Simulation summary

Formula & Symmetry & Case & experiment & Functional & Result \\
\hline
PbI2 & Pnma & - & PbI2 (2H, P-3m1): density 6.16 g/cm³ & DFT-PBEsol & theoretical density 6.879 g/cm³; average nearest-neighbor distance ⟨dNN⟩ 3.151 angstrom; lattice parameter a 8.598 angstrom; b lattice parameter 4.926 angstrom; lattice parameter c 10.51 angstrom; d_avg (I site to first-shell neighbours) 3.331 angstrom \\
Ga₄Pt₂Zn₃ & C2/m, No. 12 & - & - & DFT-r2SCAN & theoretical density 10.05 g/cm³; average nearest-neighbor distance ⟨dNN⟩ 2.578 angstrom; lattice parameter a 7.765 angstrom; b lattice parameter 4.479 angstrom; lattice parameter c 8.635 angstrom; β (conventional cell) 107.8 ° \\
NiFe₅Cr & R3m, No. 160 & - & - & DFT-PBEsol & theoretical density 8.949 g/cm³; average nearest-neighbor distance ⟨dNN⟩ 2.426 angstrom; lattice parameter a 2.438 angstrom; lattice parameter c 42.17 angstrom; average nearest-neighbor distance at the 12-coordinate Cr site 2.455 angstrom \\
Ag2Co3 & I4/mmm & - & - & DFT-PBEsol & theoretical density 10.06 g/cm³; average nearest-neighbor distance ⟨dNN⟩ 2.507 angstrom; lattice parameter a 2.675 angstrom; lattice parameter c 18.11 angstrom; average nearest-neighbor distance at the 12-coordinate Ag site 2.768 angstrom \\
C6H4IN3 & Fdd2 & - & - & rVV10 & theoretical density 2.245 g/cm³; average nearest-neighbor distance ⟨dNN⟩ 1.266 angstrom; lattice parameter a 14.63 angstrom; b lattice parameter 23.75 angstrom; lattice parameter c 8.342 angstrom; d_avg (I site to first-shell neighbours) 2.250 angstrom \\
Ni₄Pt₃PdCo₆ & P1, No. 1 & - & - & DFT-r2SCAN & theoretical density 12.51 g/cm³; average nearest-neighbor distance ⟨dNN⟩ 2.532 angstrom; lattice parameter a 4.457 angstrom; b lattice parameter 6.788 angstrom; lattice parameter c 6.847 angstrom; average nearest-neighbor distance at the 12-coordinate Co site 2.567 angstrom \\
Ga₄NP₂As & P3m1, No. 156 & P3m1-type order, 30% pairs of dissimilar atoms & - & DFT-r2SCAN & theoretical density 4.805 g/cm³; average nearest-neighbor distance ⟨dNN⟩ 2.224 angstrom; lattice parameter a 3.735 angstrom; lattice parameter c 24.59 angstrom \\
NiNa2CuO4 & P2/m & - & - & DFT-r2SCAN & theoretical density 4.821 g/cm³; average nearest-neighbor distance ⟨dNN⟩ 2.038 angstrom; lattice parameter a 5.001 angstrom; b lattice parameter 2.964 angstrom; lattice parameter c 5.399 angstrom; β (conventional cell) 91.66 ° \\